{"formula": "Ti2O3(SO4)", "sg": "C2/m", "xc": "r2SCAN+rVV10", "theoretical E_gap [eV]": 3.50}
{"formula": "rhombohedral AlInSi2S6", "sg": "R3", "xc": "HSE06", "theoretical E_gap [eV]": 2.72}
{"formula": "orthorhombic InScSr3Sb4", "sg": "Pnnm", "xc": "HSE06", "theoretical E_gap [eV]": 0.92}
{"formula": "monoclinic HfSi2O6", "sg": "C2/c", "xc": "HSE06", "theoretical E_gap [eV]": 7.44}
{"formula": "orthorhombic FeHf", "sg": "Cmcm", "xc": "r2SCAN", "theoretical E_gap [eV]": 0.00}
{"formula": "orthorhombic VZrGe2", "sg": "Immm", "xc": "r2SCAN", "theoretical E_gap [eV]": 0.00}
{"formula": "orthorhombic Ga2FeTe5", "sg": "Pmma", "xc": "r2SCAN+rVV10", "theoretical E_gap [eV]": 0.00}
{"formula": "orthorhombic AlRhSr", "sg": "Cmcm", "xc": "r2SCAN", "theoretical E_gap [eV]": 0.00}